MoSnF6 in No. 12 | r2SCAN+U | mean Bader charge on tin atoms 1.75 e | mean Bader charge on molybdenum atoms 2.65 e | mean Bader charge on fluorine atoms -0.73 e
In3Pd12Sc in No. 123 | r2SCAN meta-GGA | 3d-projected local density of states at the Fermi level per eV per scandium atom 0.36 | 4d-projected local density of states at the Fermi level per eV per palladium atom 0.70 | 5s-projected local density of states at the Fermi level per eV per indium atom 0.18 | 5p-projected local density of states at the Fermi level per eV per indium atom 0.16
VLaAs3 in No. 57 | r2SCAN meta-GGA | cell volume per atom 21.0 A^3/atom
Au3CsSe2 in No. 164 | r2SCAN+rVV10 | avg. Bader vol. (Cs) 36.9 Å^3 | avg. Bader vol. (Au) 28.4 Å^3 | avg. Bader vol. (Se) 26.8 Å^3
Sb3O4F in No. 13 | r2SCAN+SOC | r2SCAN+SOC band gap 3.01 eV
Mn5KBr12 in No. 12 | r2SCAN+U+rVV10 | potassium electric field gradient (Vzz) 0.37 ×10²¹ V/m² | EFG asymmetry parameter η at the K site 0.06 | magnitude of e²qQ/h at the K site 0.540 MHz | highest K NQR frequency 0.270 MHz
Au10SrBa in No. 47 | r2SCAN meta-GGA | formation energy -0.49 eV per atom
Al2Ag9Ba3 in No. 71 | r2SCAN meta-GGA | ε″ (interband, 0.5 eV) 66 | ε″ (interband, 0.75 eV) 47 | ε″ (interband, 1 eV) 34 | ε″ (interband, 1.25 eV) 23 | ε″ (interband, 1.5 eV) 18 | ε″ (interband, 2 eV) 11